Computed values

According to r2SCAN+rVV10, a film of Im-3m Mo(110) on Pnma NdRhO3(100) (remark: this method failed a lab check: work of separation) has an interfacial work of separation of 4.10 J/m^2.
At the r2SCAN+rVV10 level, a film of P-3m1 Ag2BaS2(0001) on R-3m Bi2Te3(0001) shows an interfacial work of separation of 0.516 J/m^2, a shortest distance across the interface of 2.85 Å and an interface dipole potential step ΔV of 0.492 eV.
According to r2SCAN+rVV10, a film of Fm-3m BaSe(100) on Pnma Ca2Si(100) has an interfacial work of separation of 0.982 J/m^2, a shortest distance across the interface of 2.79 Å and an interface dipole potential step ΔV of -0.0289 eV.
At the r2SCAN+rVV10 level, a film of P42/mnm FeGa3(001) on Pa-3 RuTe2(100) shows an interfacial work of separation of 1.85 J/m^2, a shortest distance across the interface of 2.38 Å and an interface dipole potential step ΔV of -0.473 eV.
According to r2SCAN+rVV10, a film of P-4m2 AlGaAs2(112) [zincblende (110)] on P63/mmc WSe2(0001) has an interfacial work of separation of 0.248 J/m^2, a shortest distance across the interface of 3.51 Å and an interface dipole potential step ΔV of 0.0392 eV.
According to r2SCAN+rVV10, a film of Pnma Ca2Ge(100) on Pnma SrCaSn(001) has an interfacial work of separation of 1.17 J/m^2, a shortest distance across the interface of 3.10 Å and an interface dipole potential step ΔV of -0.242 eV.
According to r2SCAN+rVV10, a film of P4/mmm K2PtCl4(100) on R-3m Bi2Se3(0001) has an interfacial work of separation of 0.176 J/m^2, a shortest distance across the interface of 3.41 Å and an interface dipole potential step ΔV of -0.561 eV.
At the r2SCAN+rVV10 level, a film of P-62m NaO(10-10) on Fm-3m NaF(100) shows an interfacial work of separation of 0.527 J/m^2, a shortest distance across the interface of 2.27 Å and an interface dipole potential step ΔV of 0.416 eV.
According to r2SCAN+rVV10, a film of P-62m Pd2Si(10-10) on R-3 CaPdF6(12-32) (remark: this method failed a lab check: work of separation) has an interfacial work of separation of 2.44 J/m^2.
According to r2SCAN+rVV10, a film of Fm-3m Ag(111) on R-3m NaLuS2(10-14), fit 3 (remark: this method failed a lab check: work of separation) has an interfacial work of separation of 0.761 J/m^2.
At the r2SCAN+rVV10 level, a film of P-3m1 MgBe2N2(0001) on I4/mmm SrO2(001) shows an interfacial work of separation of 0.542 J/m^2, a shortest distance across the interface of 1.88 Å and an interface dipole potential step ΔV of 0.783 eV.
According to r2SCAN+rVV10, C2/m In2Ge2O7(010) on P42/nmc HfO2(001) has an interfacial work of separation of 1.73 J/m^2, a shortest distance across the interface of 2.07 Å and an interface dipole potential step ΔV of -0.680 eV.
At the r2SCAN+rVV10 level, a film of R-3 BaSnF6(10-10) on P21/c TaON(100) shows an interfacial work of separation of 1.27 J/m^2, a shortest distance across the interface of 1.94 Å and an interface dipole potential step ΔV of -0.721 eV.
At the r2SCAN+rVV10 level, a film of Fm-3m CdF2(110) on P63mc ZnO(11-20), fit 3 shows an interfacial work of separation of 1.00 J/m^2, a shortest distance across the interface of 2.01 Å and an interface dipole potential step ΔV of -0.405 eV.
According to r2SCAN+rVV10, Pm-3m BaZrO3(110) on Cc Cu2SiS3(010) has an interfacial work of separation of 1.36 J/m^2, a shortest distance across the interface of 1.64 Å and an interface dipole potential step ΔV of -1.96 eV.
At the r2SCAN+rVV10 level, a film of C2/c LuNbO4(010) on Fm-3m CaTe(100), fit 2 shows an interfacial work of separation of 0.568 J/m^2, a shortest distance across the interface of 2.32 Å and an interface dipole potential step ΔV of 0.181 eV.
At the r2SCAN+rVV10 level, a film of R-3m SrCN2(01-12) on Pnma Sr2Sn(100) shows an interfacial work of separation of 0.722 J/m^2, a shortest distance across the interface of 2.53 Å and an interface dipole potential step ΔV of -0.576 eV.
According to r2SCAN+rVV10, a film of R-3m B(01-12) on P-3m1 CaZn2As2(0001) has an interfacial work of separation of 1.78 J/m^2, a shortest distance across the interface of 1.98 Å and an interface dipole potential step ΔV of 0.932 eV.
According to r2SCAN+rVV10, P-4m2 AlInAs2(112) [zincblende (110)] on P-4m2 HgCdTe2(100) [zincblende (110)] has an interfacial work of separation of 0.512 J/m^2, a shortest distance across the interface of 2.52 Å and an interface dipole potential step ΔV of 0.0703 eV.
According to r2SCAN+rVV10, Fm-3m BaO(100) on P42/mnm SnO2(100) has an interfacial work of separation of 0.645 J/m^2, a shortest distance across the interface of 2.86 Å and an interface dipole potential step ΔV of -2.53 eV.
At the r2SCAN+rVV10 level, a film of Fm-3m TbTe(100) on Fm-3m Cu(100), fit 4 shows an interfacial work of separation of 1.82 J/m^2, a shortest distance across the interface of 2.63 Å and a contact potential difference Φ(film) − Φ(substrate) of -1.63 eV.
According to r2SCAN+rVV10, a film of Pm-3m TlBr(110) on Pm-3m SrTiO3(110) has an interfacial work of separation of 0.842 J/m^2, a shortest distance across the interface of 2.78 Å and an interface dipole potential step ΔV of -0.400 eV.
According to r2SCAN+rVV10, a film of Pm-3m BaZrO3(110) on Fd-3m Ge(110), fit 2 has an interfacial work of separation of 1.30 J/m^2, a shortest distance across the interface of 1.89 Å and an interface dipole potential step ΔV of -1.03 eV.
At the r2SCAN+rVV10 level, a film of P4/mcc TaTe4(100) on Im-3m W(100), fit 2 shows an interfacial work of separation of 2.93 J/m^2, a shortest distance across the interface of 2.66 Å and a contact potential difference Φ(film) − Φ(substrate) of 0.446 eV.